Calculated properties

4H-SiC [P63mc], Cu on C's site, 4H polytype, quasi-cubic (k) C site, charge +3, Cu relaxed off the site; PBEsol (remark: from a small supercell, whose images affect the defect strongly); closest Cu···Si contact distance among Si atoms adjacent to Cu or to its site before relaxation: 2.27 angstrom; radial force constant for the shortest Cu–Si contact (counting Si atoms neighbouring Cu or its unrelaxed site): 7.0 eV/Å²; interatomic distance from Cu to each of its 2nd to 4th nearest Si among the neighbours of Cu and of its original site: 2.30 angstrom; radial force constant for the 2nd to 4th shortest Cu–Si contacts (counting Si atoms neighbouring Cu or its unrelaxed site): 5.8 eV/Å²